First-principles data

non-crystalline In-Ga oxide of metal composition In:Ga = 1:5, Ga atom (neighbours O at 1.84, 1.84, 1.86 and 1.89 Å; nearest metal Ga at 2.92 Å; 4.32 Å from the defect) at an O vacancy (charge +1; the missing O was bonded to 1 In and 2 Ga; nearest metals Ga at 1.8 Å, In at 2.0 Å, Ga at 2.5 Å, Ga at 3.4 Å and Ga at 3.5 Å) | LAK on r2SCAN geometries (remark: not checked against measurements; a learned potential made the glass; the isotropic part lacks core polarization) | isotropic component of the ⁶⁹Ga hyperfine coupling tensor 105 MHz | principal ⁶⁹Ga hyperfine coupling constant of smallest magnitude 101 MHz | intermediate-magnitude principal component of the gallium-69 hyperfine interaction 101 MHz | ⁶⁹Ga hyperfine tensor eigenvalue of greatest magnitude 111 MHz
a-InGaZnO4, Ga atom (neighbours O at 1.83, 1.87, 1.88 and 1.88 Å; nearest metal Ga at 2.92 Å; 4.43 Å from the defect) at an O vacancy (charge +1; the missing O was bonded to 2 In and 1 Zn; nearest metals In at 1.9 Å, In at 1.9 Å, Zn at 2.9 Å, Zn at 3.4 Å and Ga at 3.6 Å) | HSE06 on r2SCAN geometries (remark: not checked against measurements; a learned potential made the glass; this method's Ga and In couplings were 30 to 70% too small in two measured radicals; the isotropic part lacks core polarization; this form is never the stable one in HSE06) | isotropic component of the ⁶⁹Ga hyperfine coupling tensor 20.0 MHz | principal ⁶⁹Ga hyperfine coupling constant of smallest magnitude 17.3 MHz | intermediate-magnitude principal component of the gallium-69 hyperfine interaction 17.6 MHz | ⁶⁹Ga hyperfine tensor eigenvalue of greatest magnitude 25.1 MHz
amorphous In-Ga-Zn oxide (In:Ga:Zn = 1:2:1), Ga atom (neighbours O at 1.78, 1.79 and 1.89 Å; nearest metal Zn at 2.73 Å; 1.83 Å from the defect) at an O vacancy holding one H (charge 0; as H on metal; the missing O was bonded to 1 In and 2 Ga; nearest metals In at 1.5 Å, Ga at 1.8 Å, Zn at 2.3 Å, Ga at 2.8 Å and Zn at 3.7 Å) | HSE06 on r2SCAN geometries (remark: not checked against measurements; a learned potential made the glass; this method's Ga and In couplings were 30 to 70% too small in two measured radicals; the isotropic part lacks core polarization; this form is never the stable one in HSE06) | isotropic component of the ⁶⁹Ga hyperfine coupling tensor 451 MHz | principal ⁶⁹Ga hyperfine coupling constant of smallest magnitude 400 MHz | intermediate-magnitude principal component of the gallium-69 hyperfine interaction 406 MHz | ⁶⁹Ga hyperfine tensor eigenvalue of greatest magnitude 546 MHz
amorphous Ga-Zn oxide (Ga:Zn = 1:1), Ga atom (neighbours O at 1.85, 1.91 and 1.92 Å; nearest metal Ga at 2.91 Å; 1.83 Å from the defect) with the most spin in its sphere at an O vacancy (charge +1; the missing O was bonded to 1 Ga and 3 Zn; nearest metals Ga at 1.8 Å, Zn at 2.1 Å, Zn at 2.7 Å, Ga at 2.8 Å and Zn at 3.1 Å) | DFT-r2SCAN (remark: not checked against measurements; a learned potential made the glass; this method's Ga and In couplings were 30 to 70% too small in two measured radicals; the isotropic part lacks core polarization; this form is never the stable one in HSE06) | isotropic component of the ⁶⁹Ga hyperfine coupling tensor 2921 MHz | principal ⁶⁹Ga hyperfine coupling constant of smallest magnitude 2841 MHz | intermediate-magnitude principal component of the gallium-69 hyperfine interaction 2844 MHz | ⁶⁹Ga hyperfine tensor eigenvalue of greatest magnitude 3078 MHz